PBEsol run on La3Pt4Ge4 (Immm), neutral Ge vacancy (5-fold site), 33-atom cell finished: density of states N(E) averaged over approximately EF ± 0.4 eV = 0.644 states/eV per atom
PBEsol run on NiGaSn (F-43m), Si substituting for Ga, 1 in 8 finished: density of states N(E) averaged over approximately EF ± 0.4 eV = 0.354 states/eV per atom
r²SCAN+SOC run on Zr6IrSn2 intermetallic (P-62m) finished: density of states N(E) averaged over approximately EF ± 0.4 eV = 0.925 states/eV per atom
r²SCAN+SOC run on ScTiIr (Pnma) finished: density of states N(E) averaged over approximately EF ± 0.4 eV = 0.881 states/eV per atom
vdW-DF2 run on Ca2Ni2Zn intermetallic (Immm) finished: density of states N(E) averaged over approximately EF ± 0.4 eV = 0.527 states/eV per atom
r2SCAN run on BaGaP2O8 (P-3), carbon-on-phosphorus substitution, sublattice concentration 1/6 finished: density of states N(E) averaged over approximately EF ± 0.4 eV = 0.650 states/eV per atom
MS0 run on InSb2Te4, neutral tellurium-on-indium antisite defect in a sheet, supercell of 28 atoms finished: density of states N(E) averaged over approximately EF ± 0.4 eV = 0.369 states/eV per atom
optB88-vdW run on Ta2W3S9Se (R3m), neutral tungsten vacancy defect (site 1 of 3), supercell of 45 atoms finished: density of states N(E) averaged over approximately EF ± 0.4 eV = 0.386 states/eV per atom
HSE06 run on strontium nickel gold antimonide Sr2Ni3AuSb4 (C222), silicon-on-antimony substitution (site 1 of 3), sublattice concentration 1/12 finished: density of states N(E) averaged over approximately EF ± 0.4 eV = 0.375 states/eV per atom
HISS run on ScVSb (Pnma) finished: density of states N(E) averaged over approximately EF ± 0.4 eV = 0.386 states/eV per atom
r2SCAN run on Ti4Nb4Zn (I4/mmm), neutral Nb-on-Ti antisite, 27-atom cell finished: density of states N(E) averaged over approximately EF ± 0.4 eV = 1.175 states/eV per atom
GFN1-xTB (tight binding) run on TaW3S6Se2 (Pmm2), arsenic-on-selenium substitution, sublattice concentration 1/4 finished: density of states N(E) averaged over approximately EF ± 0.4 eV = 0.318 states/eV per atom
r²SCAN+SOC run on vanadium tungsten aluminum carbide V3WAl2C2 (P3m1) finished: density of states N(E) averaged over approximately EF ± 0.4 eV = 0.548 states/eV per atom
r²SCAN-L run on Cu2GeTe3 (copper germanium telluride) (Imm2) finished: density of states N(E) averaged over approximately EF ± 0.4 eV = 0.229 states/eV per atom
PBEsol run on ScHfPt (Pnma), Ni substituting for Pt, 1 in 8 finished: density of states N(E) averaged over approximately EF ± 0.4 eV = 0.729 states/eV per atom
HSE06 run on Ti2IrPtCu2Al2 (P-4m2) finished: density of states N(E) averaged over approximately EF ± 0.4 eV = 0.432 states/eV per atom